First-principles data

We ran DD-PBE0 on HSE06 geometries on the gallium–vacancy pair in Si (charge 0, spin 1/2, about Cs symmetry, nucleus: Si with 4 Si at 2.36 Å, 5.91 Å from the atom with the most spin, mean of 2 alike) (remark: the isotropic part lacks core polarization) and found that its ²⁹Si Fermi contact term is -11.2 MHz and its ²⁹Si dipolar hyperfine coupling T (A∥ = a<sub>iso</sub> + 2T) is -1.99 MHz.